{"formula": "Ru2Co2Cu2AlGa", "sg": "P4mm", "case": "2 + 2 superlattice", "xc": "hybrid DFT (HSE06)", "remark": "doubtful: the cell isn't fully relaxed", "total magnetic moment per atom [μB/atom]": 0.64}
{"formula": "tetragonal FePt4Pd3", "sg": "I4/mmm", "xc": "DFT (PBEsol)", "remark": "doubtful", "total magnetic moment per atom [μB/atom]": 0.65}
{"formula": "tetragonal YErPd2As2P2", "sg": "P4mm", "case": "1/1 superlattice", "xc": "PBEsol+U", "total magnetic moment per atom [μB/atom]": 0.37}
{"formula": "YLuCr2O8", "sg": "I-4m2", "case": "1 + 1 superlattice", "xc": "mTASK", "total magnetic moment per atom [μB/atom]": 0.17}
{"formula": "Ir3Co", "sg": "I4/mmm", "xc": "DFT (PBEsol)", "total magnetic moment per atom [μB/atom]": 0.30}
{"formula": "tetragonal CrFeSiGe", "sg": "P4/nmm", "case": "1/1 superlattice", "xc": "rSCAN", "total magnetic moment per atom [μB/atom]": 0.49}
{"formula": "tetragonal Co4LiGaGe2", "sg": "P4/nmm", "case": "2/2 superlattice", "xc": "optPBE-vdW", "total magnetic moment per atom [μB/atom]": 0.06}
{"formula": "tetragonal Zr2FeZn", "sg": "P4/mmm", "xc": "LAK", "total magnetic moment per atom [μB/atom]": 0.11}
{"formula": "Sc2Os3Co", "sg": "R-3m", "xc": "BEEF-vdW", "total magnetic moment per atom [μB/atom]": 0.12}
{"formula": "tetragonal MnCo3Ga4", "sg": "P4/mmm", "xc": "DFT (LDA)", "total magnetic moment per atom [μB/atom]": 0.24}
{"formula": "trigonal Ti6CN2", "sg": "P-31m", "xc": "HISS", "remark": "doubtful", "total magnetic moment per atom [μB/atom]": 0.20}
{"formula": "orthorhombic MnFe2", "sg": "Fmmm", "xc": "DFT (LDA)", "total magnetic moment per atom [μB/atom]": 1.62}